First-principles data

formula; case; functional; remark; Bader charge of the reacting Si atom at the transition state [e]; Bader charge of the reacting H atom at the transition state [e]
α-quartz SiO2(10-10) with 7.6 vicinal silanols per nm²; etch step (*O)3Si(OH) + H2O(g) → (*O)2Si(OH)2 + *OH (H2O breaking the Si-O back bond), 1.31 nm² cell; r2SCAN+rVV10; charges from the smooth valence density; 3.24; 0.66